First-principles data

Compound, Symmetry, Case, Method, Remark, Result
IrCoGa2, No. 225, "neutral Ir_Co, 32-atom supercell, elemental reference states", DFT (PBEsol), -, formation energy -0.09 eV
HfSiC2, No. 186, "Sb_Si (site 2 of 2), 1 out of 12", optB88-vdW, doubtful, net spin moment of the cell 0.122 μB; largest spin moment on one atom 0.015 μB
BaAl2Ti2O8, P-3, "(10-11) surface, 4.1 Å film", hybrid DFT (HSE06), -, theoretical band gap 5.55 eV
Ba3Cr2S6, No. 167, "neutral Ba_i, 44-atom supercell, elemental reference states", DFT (r2SCAN), not the ground state, formation energy 0.04 eV
Ti6CoSe2, No. 189, -, DFT (PBEsol), -, density of states within about 0.2 eV of the Fermi level 0.702 states/eV per atom; shear modulus (Hill average) 82.28 GPa; Young's modulus (Hill average) 208.7 GPa; elastic constant C11 258.4 GPa; elastic constant C12 103.8 GPa; elastic constant C13 96.98 GPa
Ba2VO4, No. 14, "Se_O (site 3 of 4), 1 out of 16", hybrid DFT (HSE06), doubtful, theoretical widest gap near the Fermi level 2.153 eV
Hf2Ni2AlSb, I-42d, -, DFT (PBEsol), -, shear modulus (Hill average) 84.50 GPa; Young's modulus (Hill average) 211.2 GPa; elastic constant C11 264.9 GPa; elastic constant C12 80.72 GPa; elastic constant C13 78.84 GPa; elastic constant C33 259.4 GPa
Ta2PdC, No. 166, "neutral Vac_C, 28-atom supercell, elemental reference states", DFT (PBEsol), -, formation energy 2.38 eV
Mg5Se4Te, I-4m2, -, DFT (PBEsol), -, elastic Debye temperature 225.4 K
Mn2AlO6, -, "slab model of the (10-10) surface, ca. 8 Å thick, in the ordered crystal's own setting", hybrid DFT (HSE06), doubtful, electron affinity 6.04 eV
AcScTeO6, P312, "(11-20) surface, 8.0 Å film", hybrid DFT (HSE06), -, surface energy 1.29 J/m²
Ta2PdSe6, C2/m, "S substituting for Se (site 2 of 3), 1 in 18", HISS, -, density of states within about 0.4 eV of the Fermi level 0.099 states/eV per atom
Ni2SnSb, -, "(010) film, about 10 Å thick (on the ordered crystal's own axes), with Au for the outermost Sn", N12, -, density of states within about 0.2 eV of the Fermi level 0.625 states/eV per atom
Cs3K2AuAs2, R-3m, "(11-20) surface, 14.9 Å film", DFT (r2SCAN), -, surface energy 0.34 J/m²
Li2NbO3, No. 12, "(010) surface, 8.8 Å thick", HSE12+SOC, -, theoretical band gap 2.79 eV
CaIr2RhAl4, No. 166, -, DFT (r2SCAN), -, density of states within about 0.4 eV of the Fermi level 0.245 states/eV per atom